{"compound": "Mn3Fe9Co4", "space_group": "Pmmm", "system": "ε_[001] = +1.5%, uniaxial", "method": "DFT-PBE", "cell volume per atom [Å³ per atom]": 11.4}